Simulation summary

Task: estimate the RPBE//rev-vdW-DF2 result for the elementary step C2H5* + * → C2H4* + H* on Pt(111) (remark: not checked against measurements).
Answer: surface reaction energy ΔE, each adsorbate in its own cell -0.06 eV

Task: estimate the LAK on r²SCAN geometries result for an O atom (bonded to 3 In; 2.92 Å from the defect) at an O vacancy (charge +2; the missing O was bonded to 3 In; nearest metals In at 2.3 Å, In at 2.5 Å, In at 2.7 Å, In at 3.2 Å and Ga at 3.5 Å) in a-InGaZnO4 cooled at a rate of 270 × 10¹² K/s (remark: such values missed their lab check; a learned potential made the glass).
Answer: ¹⁷O C_Q 4.51 MHz